r²SCAN run on NbAu in Cmme finished: number of 4d electrons per niobium atom in filled states = 4.2, centroid of the occupied Nb 4d PDOS (E_F = 0) = -2.08 eV, number of 5d electrons per gold atom in filled states = 9.6, centroid of the occupied Au 5d PDOS (E_F = 0) = -4.96 eV